{"formula": "NbS8Sn3", "sg": "P-3m1", "case": "freestanding sheet, 1 ML", "xc": "vdW-DF-C09", "WF [eV]": 5.9}
{"formula": "SSeSi", "sg": "P1", "case": "P substitutional on Se (P_Se) (site 1 of 4), with 25% phosphorus", "xc": "PBEsol", "length of lattice vector a [Å]": 5.836, "b-axis length [Å]": 6.046, "c [Å]": 7.826, "avg. dopant–NN distance (2 neighbors) [Å]": 2.243, "change in cell volume per atom [%]": -3.768}
{"formula": "Ti3CN2", "sg": "P-3m1", "case": "(10-10) surface, 5.2 Å film", "xc": "LDA", "density of states N(E) averaged over approximately EF ± 0.2 eV [states/eV per atom]": 0.501}
{"formula": "ordered AlTe0.5Se0.5", "sg": "P3m1", "case": "Sb substitutional on Te (Sb_Te) (site 1 of 2), substitution level 1/8", "xc": "r2SCAN", "computed widest DOS gap near the Fermi level EF [eV]": 0.889, "computed energy gap between occupied and unoccupied states [eV]": 0.000}
{"formula": "ordered Sc0.8In0.2N", "sg": "R-3m", "case": "neutral vacant N site (Vac_N) (site 2 of 3), 30-site supercell, all Δμ = 0 relative to the elemental phases", "xc": "SevenNet-l3i5 (machine-learned potential)", "defect formation energy [eV]": 2.0}
{"formula": "Si3Ge", "sg": "P-4m2", "xc": "rSCAN", "remark": "doubtful: it includes the strain energy of another functional's geometry", "mixing energy relative to Si and Ge in the Fd-3m structure [meV atom⁻¹]": 12.97}
{"formula": "D019 Co3Mo", "case": "Ru substitutional on Co (Ru_Co), substitution level 1/18", "xc": "MACE-MPA-0 (machine-learned potential)", "substitutional energy [eV]": 0.3}
{"formula": "Mg2O6SiSn", "sg": "R3", "xc": "RPBE", "computed widest DOS gap near the Fermi level EF [eV]": 3.789, "computed energy gap between occupied and unoccupied states [eV]": 3.789}